tetragonal RhPdAl2 in P4/mmm by r²SCAN => electric field gradient V_zz at Al -0.92 ×10²¹ V/m², Al quadrupolar asymmetry parameter η_Q 0.64, unsigned quadrupole coupling constant (QCC) of Al 3.27 MHz, highest zero-field quadrupole resonance frequency of the Al nuclei 0.918 MHz
Ti3ON in R3c by r²SCAN (remark: metallic, and in good metals electrons carry most of the heat) => electronic thermal conductivity from the Wiedemann–Franz law at 300 K 10 W/(m·K), bulk/shear modulus ratio 1.83, longitudinal acoustic velocity 8.74 km s⁻¹, speed of sound (transverse waves) 4.92 km s⁻¹, average sound velocity 5.47 km s⁻¹, θ_D 730 K, minimum lattice thermal conductivity 2.1 W/(m·K)
monoclinic Sc3Ti2NbN6 in C2/m by r²SCAN => rigidity modulus 184 GPa, Young's modulus (Y) 446 GPa, Poisson's ratio ν 0.21, density 5.37 g/cm^3, incompressibility K 259 GPa, elastic anisotropy (universal index) 0.05
VSbO2F6 in P-1 by r2SCAN+rVV10 => hole effective mass along [10−1] 6.2 m_0, m_h* (4° from b) 49 m_0
tetragonal Mg4TaPd15 in P4/mmm by r²SCAN => bulk resistivity times mean free path along the axis where the product is largest 22.3 ×10⁻¹⁶ Ω m²
monoclinic Sr2AuIn2 in C2/m by r²SCAN => bare conduction-electron plasma energy E_p 2.80 eV, smallest eigenvalue of the unscreened plasma frequency tensor 1.84 eV, first (lowest) plasmon energy 10.23 eV, −Re(ε)/Im(ε) at a wavelength of 633 nm 0.16, percentage of solar radiation absorbed by an opaque slab 43 %, visible transmittance T_vis at a film thickness of 10 nm 33 %
orthorhombic V6RuIr in Amm2 by r²SCAN => V 3d projected DOS at the Fermi level (states/eV per V atom) 0.57, Ru 4d projected DOS at the Fermi level (states/eV per Ru atom) 0.30, Ir 5d projected DOS at the Fermi level (states/eV per Ir atom) 0.24
monoclinic BiIrCl6 in C2 by r2SCAN shifted to the HSE06 gap + SOC => refractive index at 589 nm normal to the ab plane 2.13, RI at 589 nm (along b) 2.32, RI at 589 nm (along a) 2.33
tetragonal Sb2O2BrCl in P4mm by HSE06 => computed bandgap energy 2.5 eV
Cs3Li2PuBr9 in P-3m1 by r2SCAN+rVV10 => atomic volume 33 Å³/atom
trigonal NaBiMnCl6 in P-31c by r2SCAN+U+rVV10 => spacing between the uppermost valence band and the next one of like spin 0.00 eV
orthorhombic Ba2Zn3Ge5 in Ibam by r²SCAN => electronic DOS at the Fermi energy 0.28 per eV per atom
Fr2EuP2O7 in C2/c by HSE06 => computed bandgap energy 2.6 eV
triclinic C16H22La2O14P4 in P-1 by r2SCAN+rVV10 => elastic stiffness C44 14.4 GPa, elastic stiffness C55 18.4 GPa, elastic stiffness C66 16.2 GPa, elastic stiffness C14 2.6 GPa, elastic stiffness C15 -3.9 GPa, elastic stiffness C16 -3.6 GPa
orthorhombic CaAu2Al5 in Immm by r²SCAN => mean ε2 over 800–2500 nm (interband only, no Drude term) 19
monoclinic C12H12CdCl2N2 in C2/c by r2SCAN+rVV10 => N 2p PDOS per atom integrated over occupied states 3.5, occupied N 2p band center relative to the valence band maximum -3.88 eV, H 1s PDOS per atom integrated over occupied states 0.7, occupied H 1s band center relative to the valence band maximum -5.15 eV, Cd 4d PDOS per atom integrated over occupied states 10, occupied Cd 4d band center relative to the valence band maximum -6.27 eV
trigonal ZnPtIrO6 in P-31c by r²SCAN => electron effective mass m* 6.20 m_0
orthorhombic C2H6O2 in P2_12_12_1 by r2SCAN+rVV10 => atomic volume 7 Å³/atom
tetragonal tricopper silicide in I4/mmm by r²SCAN => Cu 3d projected DOS at the Fermi level (states/eV per Cu atom) 0.087, Si 3p projected DOS at the Fermi level (states/eV per Si atom) 0.42
tetragonal Nb8Fe2PdSb4 in I-42m by r²SCAN => ω_p 1.53 eV, rms Fermi velocity ⟨v_F²⟩^(1/2) 2.03 ×10⁵ m/s, figure of merit ρ_0λ 46.2 ×10⁻¹⁶ Ω m², minimum plasma energy ħω_p 1.29 eV, max. plasma freq. 1.93 eV, ρ × λ (best axis) 33.0 ×10⁻¹⁶ Ω m²
Ca3Ag2Si4 in C2/m by r²SCAN => electric field gradient V_zz at Ag 13.8 ×10²¹ V/m², Ag quadrupolar asymmetry parameter η_Q 0.58
tetragonal Y2ScAl3 in P4/mmm by r²SCAN => bulk elastic modulus 70 GPa
La2Pt3Sb in Fmmm by r²SCAN => total DOS at the Fermi energy calculated with SOC 0.24 per eV per atom
orthorhombic GaPoBr in Pnnm by HSE06 => computed bandgap energy 2.0 eV